Q: What does ωB97M-V/C-PCM//B3LYP-D4 give for HO2⁻-induced Si–O scission in SiF3-OSi(OH)3 (a cluster mimicking SiO2) in aqueous medium via a pathway that preserves the reagent's O–O bond (extra explicit waters: 3, etchant: 1 M, mechanism: associative) (remark: this method missed its lab check; the change with temperature is unreliable)?
A: The log10 of the per-bond transition state theory rate in s⁻¹ at 80 °C in 1 M etchant is 4.3.

Q: What does RPBE//r²SCAN+rVV10 give for the reaction O-Mn(C5H5)* + H2O → O-Mn(OH)* + CpH (co-reactant's ligand exchange; following O-H* + MnCp2 → O-Mn(C5H5)* + CpH; the grafted Mn is bonded to one O and one OH of the surface) on α-cristobalite SiO2(101) with 4.9 single silanols per nm² (1.63 nm² cell) (remark: not checked against measurements; the reference surface isn't in its lowest form; the reference surface relaxed to a lower form)?
A: The adsorption energy of the reactant before it reacts (negative values mean binding) is -0.28 eV, the E(separated products) − E(separated reactants) is -0.08 eV, the reaction energy to the adsorbed product state, referenced to the separated reactants, before desorption is -0.33 eV and the ΔE_des of the gaseous product is 0.25 eV.

Q: What does r²SCAN+rVV10 on rescaled r²SCAN geometries give for P bound to the V vacancy in VSi2 (P6_222) (remark: not checked against measurements)?
A: The base-10 logarithm of the number of vacancies per host atom needed to bind half of the phosphorus atoms at 100 °C is -42.1, the base-10 logarithm of the number of vacancies per host atom needed to bind half of the phosphorus atoms at 400 °C is -23.8 and the base-10 logarithm of the number of vacancies per host atom needed to bind half of the phosphorus atoms at 800 °C is -15.3.

Q: What does HSE06 give for Zn on Si's site next to interstitial Cr in diamond cubic Si (Fd-3m) (charge -1, spin 5/2, about C3v symmetry)?
A: The total spin-up minus spin-down population of the Cr atoms is 3.94 electrons, the total spin-up minus spin-down population of the Si atoms is 1.01 electrons and the total spin-up minus spin-down population of the Zn atoms is 0.05 electrons.

Q: What does r2SCAN give for an O atom (bonded to 2 In and 1 Ga; 3.95 Å from the defect) at an O vacancy (charge 0; the missing O was bonded to 3 In; nearest metals In at 1.6 Å, In at 1.8 Å, In at 2.3 Å, Ga at 3.6 Å and In at 3.8 Å) in indium gallium oxide (amorphous, 3 In per 1 Ga) (remark: such values missed their lab check; a learned potential made the glass)?
A: The ¹⁷O quadrupole coupling C_Q (eQV_zz/h) is 5.63 MHz and the asymmetry η_Q of the quadrupole coupling tensor is 0.52.

Task: estimate the rev-vdW-DF2 result for the elementary step SiH3CH3* → CH3* + SiH3* on the Si-terminated tetragonal MoSi2(112) slab bearing 6.5 Br per nm² (1.24 nm² of surface per periodic cell) (remark: the layer has a lower arrangement that the search missed; the surface itself rearranges; the layer rearranges into a higher form than its reference, and a lower one may exist).
Answer: C–Si distance in the transition state, breaking bond 2.12 angstrom, ν_imag of the transition state (magnitude, slab frozen) 87 cm-1, transition-state net Bader charge of the adsorbate -0.33 e and zero-point energy correction to the forward activation energy -0.04 eV

Q: What does HSE06 on r²SCAN geometries give for a Ga atom (bonded to 4 O; 3.84 Å from the defect) at an O vacancy with one H 2.9 Å away (charge -1; as H on metal; the missing O was bonded to 3 Ga; the metals nearest to the vacant site are Ga at 1.5 Å, Ga at 1.6 Å, Ga at 2.1 Å, Ga at 3.1 Å and Ga at 3.5 Å) in gallium zinc oxide (amorphous, 5 Ga per 1 Zn) (remark: such values missed their lab check; a learned potential made the glass; metals trap two of the electrons)?
A: The NQCC C_Q for Ga-71 is -18.2 MHz.

Q: What does HSE06 on r²SCAN geometries give for a Zn atom (bonded to 5 O; 3.08 Å from the defect) at interstitial H (charge +1; as a hydroxyl; nearest metals Zn at 2.4 Å, In at 2.5 Å, In at 2.6 Å, In at 2.7 Å and In at 3.0 Å) in amorphous In-Ga-Zn oxide (In:Ga:Zn = 5:1:6) (remark: such values missed their lab check; a learned potential made the glass; the structure isn't a minimum in HSE06)?
A: The ⁶⁷Zn quadrupolar coupling constant C_Q is -16.0 MHz.

Q: What does DD-RSH-CAM give for interstitial Cr in MgZn7Se8 (F-43m) (an ordered alloy) (remark: a lower state may be missing; a further charge may be stable; this method missed its lab check)?
A: The upper limit of the stable charge-state range is 2 e and the q_min (lowest stable charge state) is 0.00 e.

Q: What does rev-vdW-DF2 on r²SCAN+rVV10 geometries give for the reaction Se-Se + HCl → Se-Cl + H-Se of one molecule with one Se-Se bond in amorphous-phase GeSe2 (at a representative 2.35 Å bond whose attacked Se binds 1 Se and 1 Ge and whose leaving Se binds 1 Se and 1 Ge at 99° to the bond) (remark: barely checked against measurements; a learned potential made the glass; other bonds change too; probably about 0.2 eV too low, to judge by coupled cluster on molecules)?
A: The TS energy (relative to the isolated molecule and bare glass) is 1.08 eV and the activation barrier ΔE‡ referenced to the molecule's most stable precursor state at the bond is 1.55 eV.

Task: estimate the RPBE//r²SCAN+rVV10 result for the reaction H(g) + SiH2Cl* → SiH2* + HCl(g) (abstraction by a radical) at a surface C atom at a step's edge on otherwise hydrogen-covered (0001) face of 4H-SiC with bilayer steps (with an H-terminated C neighbour, 2.62 nm² supercell) (remark: r2SCAN+rVV10 missed its lab check on barriers).
Answer: E_a (relative to the adsorbed state) 0.33 eV, transition-state energy relative to the separated reactants 0.36 eV, backward barrier from the adsorbed products 0.63 eV and ΔE‡_overall, largest rise from any state to a subsequent one, desorption step included 0.36 eV

Q: What does a mean-field microkinetic model on RPBE//rev-vdW-DF2 (worse than guessing on published processes) give for thermal ALD of CuAl on Al/Cu-terminated η2-CuAl(001) (axes b < c < a) from [Cu(iPr-amd)]2, then AlCl3, then H2 (doses: 10 Pa for 2 s then 100 Pa for 10 s then 100 Pa for 10 s, with 5 s purges, iPr-amd: N,N'-diisopropylacetamidinate) (remark: this model missed its lab check; growth from the precursor alone may be false; the precursor already loosens a ligand as it lands; the model has no sink for the precursor's carbon, so any that stays limits growth; saturation is unsure, as dense layers rebuild the surface; self-limited growth, off the film's composition, with solid C favoured)?
A: The net Al loading per cycle at T = 400 °C is 0.00 atoms/nm² and the net Cu loading per cycle at T = 400 °C is 0.22 atoms/nm².

Q: What does r2SCAN give for F-43m 3C-SiC with Se impurities filling 6.25% of the C sites (N_Se = 3.0×10²¹ cm⁻³) (periodic dopants in charge state q = 0, undoped lattice parameters from r2SCAN, w/o SOC) (remark: the same calculation in HSE06 missed its lab check)?
A: The electron Drude effective mass is 0.456 m₀ and the unscreened free-carrier plasma energy is 4.28 eV.

Task: estimate the r²SCAN+rVV10 result for Sr-Si codoped zincblende GaN with 8.33% and 8.33% of the cations replaced, respectively (fully relaxed Ga40Sr4Si4N48 supercell, one special quasi-random structure) (remark: not checked against measurements).
Answer: energy relative to the wurtzite-type (B4) structure -4.3 meV per formula unit

Q: What does PBEsol ΔSCF on HSE06 geometries give for an O atom (bonded to 2 Si at 1.62 to 1.66 Å with an angle of 129°; 5.2 Å from the defect's centre; 0.8 Å into the amorphous SiO2 from the interface) at interstitial H (charge 0; spin moment 1 μB; 0.9 Å into the amorphous SiO2 from the interface) in a stack of SiO2/Si0.75Ge0.25(001) strained to Si (remark: atoms' shifts narrowly missed their lab check; one small model of the interface; the alloy is an ordered stand-in)?
A: The initial-state O 1s binding energy shift relative to the same atom in the defect-free structure is -0.04 eV and the contribution of final-state screening to the oxygen 1s XPS shift compared with the same atom without the defect is -0.06 eV.

Task: estimate the rev-vdW-DF2 result for the reaction IrF* → Ir* + F* on Si-terminated IrSi(011) (axes b < a < c) precovered with 5.1 F per nm² (1.57 nm² cell) (remark: this method missed its lab check on clean surfaces' barriers; the surface itself rearranges).
Answer: E_TS − E_IS, with the adsorbed reactant as initial state 0.50 eV